First-principles data

With DFT (r2SCAN), we obtain for Cu11Ga3 (Pm) an electronic density of states near the Fermi level (within about 0.4 eV) of 0.286 states/eV per atom.
With DFT (r2SCAN), we obtain for a neutral copper-on-magnesium antisite (Cu_Mg) (next to 1 Cu, 12 Mg and 1 Y) in Mg11YCu (C2/m) (52-atom cell) an electronic density of states near the Fermi level (within about 0.4 eV) of 0.466 states/eV per atom.
With r²SCAN+SOC, we obtain for Cd substituting for Al in Cu2ZnAlSe4 (I-42m) (1 in 4) a substitution energy of 1.64 eV.
Calculations on the (101) surface of U2N2Te (I4/mmm) (7.3 Å film) with hybrid DFT (HSE06) yield a maximum site-projected spin moment of 1.593 μB.
Calculations on CaZnAsH (R-3m) with r²SCAN+SOC yield a harmonic average of the effective mass of holes over crystal directions of 0.238 mₑ.
Calculations on RbMn2Cr3S8 (Cm) with DFT-PBEsol yield an average distance from Cr to its 6 nearest neighbors of 2.375 Å and an average distance from Mn to its 6 nearest neighbors of 2.339 Å.
Calculations on a neutral Pd vacancy (site 1 of 4) in Pd9AuSn2 (P4/mmm) (24-atom cell) with r²SCAN+D3(BJ)-ATM yield an electronic density of states near the Fermi level (within about 0.4 eV) of 0.666 states/eV per atom.
Calculations on Ir substituting for Rh (next to 6 Al and 3 U) in URhAl (P-62m) (1 in 9) with DFT-PBEsol yield a substitution energy of -0.20 eV.